DFT results

1. amorphous InGaZnO4 generated with a cooling rate of 270 K/ps, O atom (bonded to 2 In, 1 Ga and 1 Zn at 1.91 to 2.30 Å), sample 1, generated by quenching, no defect introduced: DFT-r2SCAN (remark: such values missed their lab check; a learned potential made the glass) oxygen-17 quadrupolar coupling C_Q -2.56 MHz, η (EFG) 0.28
2. In2O3 with an amorphous structure, O atom (bonded to 3 In; 3.73 Å from the defect) at an O vacancy (charge 0; the missing O was bonded to 3 In; nearest metals In at 1.7 Å, In at 2.1 Å, In at 2.3 Å, In at 3.3 Å and In at 4.0 Å): LAK on r2SCAN geometries (remark: such values missed their lab check; a learned potential made the glass; the structure isn't a minimum in HSE06; it may ionize in a larger cell) oxygen-17 quadrupolar coupling C_Q 4.18 MHz
3. a-In–Ga–Zn–O with cation ratio In:Ga:Zn = 2:1:1, O atom (bonded to 1 In, 1 Ga and 1 Zn; 2.07 Å from the defect) at interstitial H (charge +1; as a hydroxyl; nearest metals In at 2.6 Å, In at 2.8 Å, Ga at 2.8 Å, In at 2.9 Å and Ga at 3.1 Å): LAK on r2SCAN geometries (remark: such values missed their lab check; a learned potential made the glass) oxygen-17 quadrupolar coupling C_Q 2.99 MHz
4. a-In–Ga–Zn–O with cation ratio In:Ga:Zn = 1:3:2, O atom (bonded to 2 Ga and 2 Zn; 3.04 Å from the defect) at an O vacancy holding one H (charge -1; as H on metal; the missing O was bonded to 1 In, 1 Ga and 2 Zn; nearest metals Ga at 1.5 Å, Zn at 1.9 Å, Zn at 2.6 Å, In at 2.7 Å and Ga at 3.6 Å): DFT-r2SCAN (remark: such values missed their lab check; a learned potential made the glass; it may ionize in a larger cell; metals trap two of the electrons, and in HSE06 such forms are almost never as stable as charge +1) oxygen-17 quadrupolar coupling C_Q -1.95 MHz, η (EFG) 0.79
5. amorphous indium-gallium oxide (1:1 In:Ga), O atom (bonded to 3 In and 1 Ga; 3.33 Å from the defect) at an O vacancy holding one H (charge -1; as H on metal; the missing O was bonded to 3 In and 1 Ga; nearest metals Ga at 1.7 Å, In at 1.8 Å, In at 2.5 Å, Ga at 3.6 Å and Ga at 3.7 Å): LAK on r2SCAN geometries (remark: such values missed their lab check; a learned potential made the glass; metals trap two of the electrons, and in HSE06 such forms are almost never as stable as charge +1) oxygen-17 quadrupolar coupling C_Q -1.30 MHz
6. a-In–Ga–Zn–O with cation ratio In:Ga:Zn = 1:2:1, O atom (of a hydroxyl; neighbours Ga at 1.87 Å (which has 4 O), In at 2.21 Å (6 O), Zn at 2.30 Å (5 O); H at 0.977 Å; 0.98 Å from the defect) at interstitial H (charge +1; as a hydroxyl; nearest metals Ga at 2.4 Å, Zn at 2.7 Å, In at 2.7 Å, Ga at 2.8 Å and In at 3.0 Å): HSE06 on r2SCAN geometries (remark: such values missed their lab check; a learned potential made the glass) oxygen-17 quadrupolar coupling C_Q -6.29 MHz, η (EFG) 0.86
7. a-In–Ga–Zn–O with cation ratio In:Ga:Zn = 1:1:2, O atom (neighbours Ga at 1.86 Å (which has 4 O), Zn at 1.93 Å (4 O), Zn at 1.98 Å (4 O), Zn at 2.27 Å (4 O); 2.73 Å from the defect) at an O vacancy (charge 0; the missing O was bonded to 1 Ga and 2 Zn; nearest metals Ga at 1.5 Å, Zn at 1.6 Å, Zn at 1.7 Å, Zn at 3.2 Å and Ga at 3.3 Å): DFT-r2SCAN (remark: such values missed their lab check; a learned potential made the glass) oxygen-17 quadrupolar coupling C_Q -2.54 MHz, η (EFG) 0.27